1. polar o-Hf0.5Zr0.5O2 with 6.25% of the cations replaced by Y and 1.56% of the O sites left vacant as compensation, one Hf15Zr15Y2O63 quasi-random supercell as a single-domain (001) film, equibiaxial strain of -2%, Voigt axes set with 1 on the long axis and 3 on the polarization vector counted from the fluorite structure: DFT (LDA) (remark: not checked against measurements) stiffness matrix element C44 87 GPa, stiffness matrix element C55 92 GPa, stiffness matrix element C66 135 GPa
2. polar o-HfO2 with 12.5% of the cations replaced by La and 3.12% of the O sites left vacant as compensation, zero external stress, one Hf28La4O62 SQS supercell, one domain, index 1 for the long axis and 3 for the polar axis, pointing along P relative to fluorite: DFT-r2SCAN (remark: not checked against measurements) stiffness matrix element C44 72 GPa, stiffness matrix element C55 50 GPa, stiffness matrix element C66 84 GPa
3. polar o-ZrO2 with 3.12% of the cations replaced by Co and 1.56% of the O sites left vacant as compensation, zero external stress, one Zr31CoO63 SQS supercell, one domain, index 1 for the long axis and 3 for the polar axis, pointing along P relative to fluorite: r2SCAN+rVV10 (remark: not checked against measurements) stiffness matrix element C44 81 GPa, stiffness matrix element C55 79 GPa, stiffness matrix element C66 115 GPa
4. polar Pca2₁ ZrO2 with cation-site fractions of 6.25% Y and 6.25% Ta, one Zr28Y2Ta2O64 quasi-random supercell as a single-domain (001) film, equibiaxial strain of -2%, Voigt axes set with 1 on the long axis and 3 on the polarization vector counted from the fluorite structure: DFT (LDA) (remark: not checked against measurements) stiffness matrix element C44 87 GPa, stiffness matrix element C55 100 GPa, stiffness matrix element C66 145 GPa